DFT results

According to r²SCAN+rVV10, triclinic C11H18N4O5SZn [P-1, #2] has a mean Bader basin volume (N) of 12.6 Å³, a mean Bader basin volume (H) of 5.5 Å³, a mean Bader basin volume (Zn) of 11.0 Å³, a mean Bader basin volume (C) of 9.8 Å³, a mean Bader basin volume (O) of 16.8 Å³ and a mean Bader basin volume (S) of 3.5 Å³.